First-principles data

[mTASK] monoclinic ordered In0.1Ga0.1Al0.8As0.4Sb0.6 (Pm): orientationally averaged effective hole mass (harmonic average) = 0.231 mₑ, optical transition energy (median) = 5.232 eV
[DFT (PBEsol)] Ti3NbRu4 (P4/mmm), (110) surface, 4.3 Å film (remark: doubtful): density of states N(E) averaged over approximately EF ± 0.2 eV = 0.725 states/eV per atom
[DFT-LDA] orthorhombic HfZr2PtAu2Al3 (Amm2) (remark: doubtful: it includes the strain energy of another functional's geometry): ΔEf = -0.84 eV per atom
[DFT-LDA] monoclinic ZrSeTe (C2/m), 2D sheet, 2-layer: density of states N(E) averaged over approximately EF ± 0.2 eV = 0.150 states/eV per atom
[r2SCAN meta-GGA] TaMoSiC3 (Cm): length of lattice vector a = 5.521 Å, b lattice parameter = 3.186 Å, lattice constant c = 8.453 Å, theoretical density = 7.617 g/cc, average nearest-neighbour interatomic distance = 1.981 Å, Mo–neighbour distance averaged over the 4 closest atoms = 2.062 Å
[TM] cubic Ti6Al2O (Fm-3m): calculated ε(lowest unoccupied) − ε(highest occupied) = 0.000 eV
[HSE12] Zr2PtSi2Ge, (100)-oriented slab, film thickness ~8 Å, plane indexed on the ordered lattice (remark: doubtful: this k-mesh is coarse for a metal): E_vac − EF = 4.13 eV
[DFT (PBEsol)] Ba2CuO3 (C2/m) (remark: doubtful: it relaxed to a cell whose proportions differ from the given one's by over 8%): density of states N(E) averaged over approximately EF ± 0.4 eV = 0.135 states/eV per atom